Simulation summary

r2SCAN shifted to the HSE06 gap gives Li$_{5}$S$_{5}$U (C2/m, #12) a theoretical E$_{onset}$ − E$_{g}$ of 0.49 eV, a direct-transition absorption onset at α = 10 × 10⁴ cm⁻¹ of 3.16 eV, an α$_{dir}$(589 nm) of 0.00 per μm and an ideal solar conversion efficiency of a 0.5 micron thick PV cell without phonon-assisted absorption of 3.5 %.
DFT-r2SCAN predicts that CaInPt$_{2}$ (P6$_{3}$/mmc, #194) has a R at λ = 450 nm of 52 %, a R at λ = 550 nm of 49 %, a R at λ = 633 nm of 54 % and a R at λ = 650 nm of 55 %.
r2SCAN+rVV10 predicts that Cl$_{8}$PbTcTl$_{2}$ (P$\bar{1}$, #2) has a conduction-band effective mass of 49.00 m0.
DFT-r2SCAN gives Zr3Ru2Cu (P4/mmm) a Zr–Ru nearest-neighbor distance of 2.81 Å and a Zr–Cu nearest-neighbor distance of 2.83 Å.
DFT-r2SCAN predicts that F$_{6}$MgSnZn (P312, #149) has a bulk-to-shear modulus ratio of 3.04, a longitudinal sound velocity of 5.03 km/s, a sound velocity v$_{T}$ (shear mode) of 2.41 km/s, a Debye sound velocity v$_{D}$ of 2.71 km/s, a T$_{D}$ of 336 K and a minimum phonon thermal conductivity of 0.95 W/m-K.
DFT-r2SCAN predicts that Cu$_{2}$RuSc$_{4}$Zn (R$\bar{3}$m, #166) has a zinc 3d occupation number per atom of 9.9 and an occupied Zn 3d band center relative to the Fermi level of -7.31 eV.
r2SCAN + spin-orbit coupling gives GaPt$_{6}$V (P4/mmm, #123) an orbital contribution to the V magnetic moment with spins oriented along the c axis of 0.058 μ_B and a m$_{L}$(V) with spins along the a direction of 0.048 μ_B.
r2SCAN+rVV10 gives C16H14I2N2 (P21/c) a theoretical energy gap of 3.10 eV.